Simulation summary

We ran r2SCAN+rVV10 on monoclinic CaBi2SiO6 [P21/c] and found that its net magnetic moment μ is 0.0 μB/atom.